First-principles data

KNb0.25Ta0.75O3/SrSnO3 interface (substrate: SrHfO3(001)) by a dielectric-dependent hybrid + spin-orbit coupling -> VBO (first layer − the second layer) 0.636 eV, calculated band gap Eg of the first layer 3.248 eV, calculated band gap Eg of the second layer 4.114 eV